First-principles data

When MnGa₂Te₃S (P1) is calculated with r²SCAN+rVV10 and PBEsol+U, the highest longitudinal-optic (LO) polar mode frequency is 333 cm^-1.